Simulation summary

HSE06 hybrid DFT predicts that the (100) surface of Sr3Al2Sn2 (Immm) (8.9 Å film) has a theoretical band gap of 0.00 eV.

MEAM (force field) gives a (111) slab of Ni (nickel) (slab thickness = 6.0 Å) a surface energy of 1.60 J/m². Measurements on Ni (Fm-3m) find a mean surface energy of 1.9 J/m².